When SiO2/HfO2 (amorphous, oxide dipole layer with Cs/Zr = 50/50) is calculated with r2SCAN (remark: a learned potential made the glass), the threshold shift is -1.26 V, the added thickness is 3.27 Å and the energy per cation from its crystalline oxide is -0.776 eV. We ran r2SCAN+rVV10 with HSE06 band edges on the CuBr(100)/ZnAs2(100) heterojunction and found that its valence offset (film less substrate) is -0.388 eV and its conduction offset (film less substrate) is 0.919 eV.